Formula & Space group & Case & Theory & Result \\
\hline
Li2Ba2ThS5 & C2/m & - & r2SCAN & me* 0.60 m_0 \\
Mo3Co3Al2 & R32 & Si substituting for Al, 1 in 8 & PBEsol & density of electronic states g(E) within roughly 0.4 eV on either side of the Fermi level 0.897 states/eV per atom \\